Calculated properties

| formula | space group | system | theory | remark | result |
|---|---|---|---|---|---|
| In-Ga-O in the amorphous phase (In:Ga at. ratio 1:5) | - | Ga atom (bonded to 4 O at 1.79 to 1.87 Å), defect-free, quenched sample 8 | DFT-r2SCAN | such values missed their lab check; a learned potential made the glass | ⁷¹Ga quadrupolar coupling constant C_Q -26.8 MHz; electric-field-gradient (EFG) asymmetry η 0.74 |
| the gas-phase oxidative addition NiCl2 + HI → NiHCl2I | - | - | r2SCAN-D4//ωB97X-D3(BJ) | the same calculation in ωB97M-V missed its lab check on transition metals' reaction enthalpies; spin-contaminated; a species has a lower, rearranged form | reaction enthalpy ΔHr (298 K) 87.0 kJ/mol |
| (0001)-oriented beta-Si₃N₄ with surface concentrations of 6.0 NH₂/nm2 and 6.0 NH/nm2 | - | reaction N-H* + Ti(C5Me5)(OMe)3 → N-Ti(C5Me5)(OMe)2* + MeOH (first ligand exchange), 1.50 nm² cell | RPBE//r2SCAN+rVV10 | r2SCAN+rVV10 missed its lab check on barriers | Ea (from the adsorbed state) 2.45 eV; ΔETS (vs. separated reactants) 2.79 eV; reverse barrier from the adsorbed products 1.11 eV; overall barrier for reaction and desorption, taken as the largest uphill energy difference from any earlier to any later state 2.79 eV |
| CHF₃ on amorphous HfO₂ bearing 6.7 nm⁻² F | - | coverage 0.84 per nm², intact | ωB97M-V//r2SCAN+rVV10 | not checked against measurements; one small patch, and a learned potential made the glass; the surface is metastable, as it has a lower form | E_ads (negative for stable adsorption) -0.70 eV |
| α-cristobalite SiO₂(101) with a single-silanol density of 4.9 nm⁻² | - | band of the rock of CH3 bonded to Si (mixed with the motion of the slab's own bonds; the 3rd highest in wavenumber of 3 such; one mode per cell) at the reacting site before the step O-SiMe3* + AlCl3 → O-AlCl2* + SiMe3Cl (earlier: SiMe3(NMe2) binds at O-H and loses NMe2 as HNMe2), 1.6 nm² cell | DFT-PBEsol | not checked against measurements; less sure, as it couples to atoms that were held | IR band intensity per simulation cell (electric field along the surface normal) 0.6 km/mol |
| germanium and cerium co-doped tetragonal-phase ZrO₂ (P42/nmc), at 3.12% and 3.12% of cation sites, respectively | - | stress-free, one quasi-random Zr30GeCeO64 cell | DFT-r2SCAN | the same calculation in r2SCAN+rVV10 missed its lab check | direction-averaged clamped-strain static permittivity 47.5; lowest eigenvalue of the clamped static dielectric tensor 19.5; intermediate principal clamped static permittivity ε^S 61.3; largest principal static εr at constant strain 61.8 |
| GaN | - | Al_Ga-v_Ga pair, charge -3, C1 symmetry, local vibrational mode: the 3rd highest of 5 found about its light atoms, in a phonon gap | RPBE at r2SCAN's lattice | its lab check passed, but had no case like this | harmonic frequency 458 cm⁻¹ |
| In-Zn-O in the amorphous phase (In:Zn at. ratio 5:1) | - | In atom (bonded to 6 O; 3.13 Å from the defect) at interstitial H (charge -1; as a hydroxyl; nearest metals Zn at 2.2 Å, In at 2.4 Å, In at 2.5 Å, In at 2.7 Å and In at 3.1 Å) | LAK on r2SCAN geometries | such values missed their lab check, which had only other elements; a learned potential made the glass; the structure isn't a minimum in HSE06; it may ionize in a larger cell; metals trap two of the electrons, and in HSE06 such forms are almost never as stable as charge +1; includes a lasting rearrangement of the glass | ¹¹⁵In nuclear quadrupole coupling constant (C_Q) -235 MHz |
| TiB₂ | P6/mmm | one N atom captured by the B monovacancy, N next to 3 B | DFT-r2SCAN | - | shortest nitrogen-boron distance 1.71 Å; off-center displacement of N from the vacancy at the nearest ideal B site 0.00 Å |
| amorphous In-Ga-Zn oxide (In:Ga:Zn = 2:3:1) | - | Ga atom (bonded to 4 O; 2.06 Å from the defect) at an O vacancy (charge 0; the missing O was bonded to 1 In and 2 Ga; nearest metals In at 1.6 Å, Ga at 1.8 Å, Ga at 2.1 Å, In at 2.9 Å and In at 3.6 Å) | DFT-r2SCAN | such values missed their lab check; a learned potential made the glass | ⁷¹Ga quadrupolar coupling constant C_Q -22.1 MHz; electric-field-gradient (EFG) asymmetry η 0.83 |
| In-Zn-O in the amorphous phase (In:Zn at. ratio 2:1) | - | O atom (bonded to 3 In and 1 Zn at 2.05 to 2.57 Å), defect-free, quenched sample 4 | HSE06 on r2SCAN geometries | such values missed their lab check; a learned potential made the glass | nuclear quadrupole coupling constant C_Q of ¹⁷O -3.57 MHz |
| NaTaO₃ with the perovskite structure | - | (111) film at +2% biaxial strain, space group P21/c, pseudocubic axes a ≤ b ≤ c, single domain at 0 K and fixed strain | DFT (LDA) | the same calculation in r2SCAN+rVV10 missed its lab check; the soft mode is very sensitive to the pseudopotentials | min. principal dielectric constant (static) 125; middle eigenvalue of the static dielectric tensor 192; static dielectric constant εs (largest principal component) 238 |